Calculated properties

Crystal & Symmetry & System & Functional & Result \\
\hline
InOBr & I4/m & - & r2SCAN+rVV10 & bulk modulus B$_{0}$ 58 GPa \\
Mn$_{2}$GeTe$_{4}$ olivine & - & (201) face & r²SCAN & surface energy σ 0.36 J/m2 \\
Ba7O6 & P-3m1 & - & r2SCAN+rVV10 & ρ$_{calc}$ 5.76 g/cc; energy relative to competing phases 20 meV/atom; cohesive energy (E$_{coh}$) 5.11 eV atom⁻¹; density of states at the Fermi level 0.21 per eV per atom \\
barium aluminum tantalate (Ba$_{2}$AlTaO$_{6}$) & Fm$\bar{3}$m, No. 225 & temperature: 300 & r²SCAN & c-axis lattice thermal conductivity at room temperature from the Boltzmann transport equation with r2SCAN 8.77 W m⁻¹ K⁻¹ \\
YMnGa & Pnma, No. 62 & double counting: fixed, bands: pbesol, kelvin: 600 & PBEsol+DMFT at 600 K with a fixed double counting, paramagnetic, with an assumed rate for phonons & DMFT-calculated dc resistivity in the PM phase at 600 K 214 uOhm cm; Seebeck coefficient S of the paramagnetic phase at T = 600 K from DMFT 1 μV K⁻¹ \\
NaCl-type manganese mononitride & - & - & r2SCAN, with independent particles & 365 nm k value of the film 1.89; refractive index n of the film at 365 nm 1.89 \\
RuPt$_{5}$ & P4/mmm, No. 123 & - & r²SCAN & bulk modulus B$_{0}$ 283 GPa \\
MgVS$_{2}$ & R$\bar{3}$m, No. 166 & - & r2SCAN+rVV10 & bulk modulus B$_{0}$ 89 GPa \\
BaSr4O5 & C2/m & - & HSE06 & calculated lowest direct bandgap 4.44 eV \\
SnGe2O6 & C2/c & (100) surface & r²SCAN & surface energy σ 0.86 J/m2 \\
SrCo$_{2}$Al$_{9}$ & P6/mmm, No. 191 & - & r²SCAN & total magnetic moment per atom 0.00 μ_B/atom \\
Ba$_{6}$Ag$_{2}$Zn & Fmmm, No. 69 & - & r2SCAN with the coupling to phonons & γ (r2SCAN, with SOC correction if any) 27.79 mJ/(mol K²) \\
Ga3Si2As3 & R3m & (11-20) surface & r²SCAN & surface energy σ 0.84 J/m2 \\
ZnGeN2 & Pmc21 & temperature: 300 & HSE06 & c-axis lattice thermal conductivity at room temperature from the Boltzmann transport equation with HSE06 76.02 W m⁻¹ K⁻¹ \\
CuBe$_{2}$GaTe$_{4}$ & I$\bar{4}$2m, No. 121 & temperature: 300, mass of: Cu, mass: 6.9 & Boltzmann equation in PET-MAD, on a structure that the potential relaxed and DFT didn't, with Cu's mass set to 6.9 & proportion of lattice thermal conductivity due to intermode tunnelling at room temperature (Boltzmann transport, ML interatomic potential, modified mass for one element) 0.38 %; Γ$_{4ph}$/Γ$_{total}$ of heat-carrying modes (300 K, MLIP-based BTE, modified mass for one element) 11.1 %; phonon mean free path at 50% cumulative lattice thermal conductivity at room temperature (BTE, machine-learning potential, one element's mass changed) 186.8 nm; phonon BTE thermal conductivity in the a direction at room temperature from an ML potential with a modified mass for one atomic species 25.12 W m⁻¹ K⁻¹; lattice thermal conductivity along the b axis at room temperature from the Boltzmann transport equation using a machine-learning potential with the atomic mass of one element changed 25.12 W m⁻¹ K⁻¹; c-axis lattice thermal conductivity κ$_{l}$ at room temperature from Boltzmann transport with a machine-learning force field (MLFF) and a modified mass for one atomic species 23.77 W m⁻¹ K⁻¹ \\
ordered Ta$_{0.5}$Nb$_{0.5}$Re & Fm$\bar{3}$m, No. 225 & (331) face & r²SCAN & vacuum work function 4.30 eV \\